First-principles data

Within r2SCAN, ZrV3C2N2 (Pmmm) is found to have a heat of formation of -1.0 eV per atom.
Within optB86b-vdW, V3C (Cmcm) (remark: doubtful: it includes the strain energy of another functional's geometry) is found to have a heat of formation of -0.4 eV per atom.
Within r²SCAN+SOC, LaRu2In2C (P4/mmm) is found to have a heat of formation of -0.2 eV per atom.
NaCaLaH6 (P3) was studied in WC, where its heat of formation equals -0.5 eV per atom.